At the DFT-r2SCAN level, polar orthorhombic (Pca21) ZrO2 with Ba on 3.12% of the cation sites and W on 3.12% of the cation sites (stress-free, one quasi-random Zr30BaWO64 cell) (remark: not checked against measurements) shows a lattice constant a of 5.318 Å, a lattice constant b of 5.097 Å and a lattice constant c of 5.126 Å.

According to r2SCAN with a full core hole, an O atom (neighbours Ga at 1.82 Å (which has 4 O), Zn at 1.87 Å (4 O), Zn at 1.95 Å (4 O)) in amorphous oxide with a metal composition of In:Ga:Zn = 1:4:1 (no defects, quench no. 6, restructured to lower energy, spectral broadening 1 eV, energy calibration based on the experimental peak position of ZnO) (remark: not checked against measurements; a learned potential made the glass) has a peak cross-section of the O K-edge absorption (1st of 2 peaks) of 1.27 Mb and a peak cross-section of the O K-edge absorption (2nd of 2 peaks) of 0.32 Mb.

According to DFT-r2SCAN, carbon diffusion along the (001) Σ5 twist boundary in fcc Cu (remark: this method missed its lab check) has a segregation energy from its most stable site in bulk Cu (negative if bound) of -0.87 eV.

According to binary-encounter-Bethe (BEB) theory on G0W0 levels//ωB97X-D3(BJ), gaseous RhCp(C2Me2)(CO) (name: (2-butyne)(carbonyl)(cyclopentadienyl)rhodium) (remark: not checked against measurements) has a total electron-impact ionization cross section at 50 eV of 31.6 Å², a total electron-impact ionization cross section at 70 eV of 33.3 Å², a total electron-impact ionization cross section at 100 eV of 32.4 Å², a total electron-impact ionization cross section at 200 eV of 25.8 Å², a total electron-impact ionization cross section at 500 eV of 15.3 Å² and a total electron-impact ionization cross section at 1000 eV of 9.27 Å².